Crystal; Space group; Case; Functional; Remark; Result
Co2Sc4Li; R-3m, no. 166; fixed LiSc4Ir2 cell; HSE06; -; electronic density of states near the Fermi level (within about 0.2 eV) 0.694 states/eV per atom
YIrInGa4; P4/mmm; -; SG4; -; electronic density of states near the Fermi level (within about 0.2 eV) 0.287 states/eV per atom
TiMoCo5Pt; Pmm2; -; r2SCAN; -; "electronic density of states near the Fermi level (within about 0.2 eV) 0.828 states/eV per atom; Voigt–Reuss–Hill shear modulus 151.1 GPa; Hill-averaged Young's modulus 380.5 GPa; ν_VRH 0.259; polycrystalline longitudinal sound velocity 6.469 km s⁻¹; aggregate shear-wave velocity VS 3.689 km s⁻¹"
Hf4C2AsSe; P-6m2; -1.5% biaxial strain in the (0001) plane; LDA; -; electronic density of states near the Fermi level (within about 0.2 eV) 0.307 states/eV per atom
RuOCl2; Immm; at 2 GPa; vdW-DF-cx; -; "electronic density of states near the Fermi level (within about 0.2 eV) 0.245 states/eV per atom; average Fermi velocity 7.173 10⁵ m/s"
CuBa2Br6; I4/mmm, no. 139; -; TPSS; -; electronic density of states near the Fermi level (within about 0.2 eV) 0.348 states/eV per atom
alpha-Bi; -; (10-10) in-plane biaxial strain of +1%; TASK; -; electronic density of states near the Fermi level (within about 0.2 eV) 0.038 states/eV per atom
MgAu3; I4/mmm, no. 139; -; PBEsol; -; "electronic density of states near the Fermi level (within about 0.2 eV) 0.298 states/eV per atom; average Fermi velocity 11.35 10⁵ m/s"
PtRh6Mg; C2/m, no. 12; -; LDA; doubtful: the average over energy may be far from the value at the Fermi level itself, and can even change the other way; electronic density of states near the Fermi level (within about 0.2 eV) 1.196 states/eV per atom
RhBaSO6; P312, no. 149; -; optPBE-vdW; doubtful: the average over energy may be far from the value at the Fermi level itself, and can even change the other way; electronic density of states near the Fermi level (within about 0.2 eV) 0.542 states/eV per atom
Pt2Fe5Pd3; P2/m; -; r2SCAN; -; "electronic density of states near the Fermi level (within about 0.2 eV) 0.626 states/eV per atom; spin polarization near EF -60.37 %; largest atomic spin magnetic moment 3.244 μ_B"
PbMgSe2; P4/mmm; -; optB88-vdW; -; electronic density of states near the Fermi level (within about 0.2 eV) 0.331 states/eV per atom
V5Si; Cmmm, no. 65; -; r2SCAN; -; electronic density of states near the Fermi level (within about 0.2 eV) 0.842 states/eV per atom
AlNiRu; Cmcm, no. 63; -; r²SCAN+rVV10; -; electronic density of states near the Fermi level (within about 0.2 eV) 0.861 states/eV per atom
orthorhombic MoB; -; +0.8% [010] uniaxial strain; HSE06; doubtful: the k-mesh, or the interpolation on it, may be too coarse; "electronic density of states near the Fermi level (within about 0.2 eV) 0.350 states/eV per atom; average Fermi velocity 7.248 10⁵ m/s"
BaCu2P2; P4/nmm; -; r²SCAN+D4; -; electronic density of states near the Fermi level (within about 0.2 eV) 0.382 states/eV per atom
VNb2TaSi4; Pmmm; at 12 GPa; r2SCAN; -; electronic density of states near the Fermi level (within about 0.2 eV) 0.519 states/eV per atom
NiCo3; I4/mmm, no. 139; under 2 GPa; PBEsol; doubtful; electronic density of states near the Fermi level (within about 0.2 eV) 0.991 states/eV per atom
IrMn3Hf2; R-3m, no. 166; ferromagnetic alignment; AM05; -; "electronic density of states near the Fermi level (within about 0.2 eV) 1.208 states/eV per atom; spin polarization near EF -2.49 %; largest atomic spin magnetic moment 0.597 μ_B"
In2NiLu; Cmcm, no. 63; -; r2SCAN; -; electronic density of states near the Fermi level (within about 0.2 eV) 0.394 states/eV per atom
EuOBr; P4/nmm; +1.6% uniaxial strain along [001]; rev-vdW-DF2; -; "electronic density of states near the Fermi level (within about 0.2 eV) 1.821 states/eV per atom; spin polarization near EF 100 %; largest atomic spin magnetic moment 6.087 μ_B; E_strain -0.065 meV per atom; axial stress under uniaxial loading (tensile positive) 0.134 GPa"
ThSe2; P4/nmm, no. 129; -; PBEsol+SOC; -; electronic density of states near the Fermi level (within about 0.2 eV) 0.198 states/eV per atom
Co2LaB2; I4/mmm, no. 139; +3% [001] uniaxial strain; LDA; -; electronic density of states near the Fermi level (within about 0.2 eV) 0.471 states/eV per atom
YGe2; P6/mmm, no. 191; fixed YSi2 cell; r²SCAN-L; -; "electronic density of states near the Fermi level (within about 0.2 eV) 0.563 states/eV per atom; average Fermi velocity 6.975 10⁵ m/s"